DFT results

When Ru(EtCp)2 adsorbed on Ru(0001) precovered with 3.8 CO per nm² (simulation cell of 1.59 nm² in the surface plane) is calculated with rev-vdW-DF2, the d_min(C–Ru), adsorbate C to surface Ru is 2.35 angstrom, the longest C-C bond length in the adsorbate is 1.53 angstrom and the largest Ru-C bond length inside the adsorbate is 2.21 angstrom.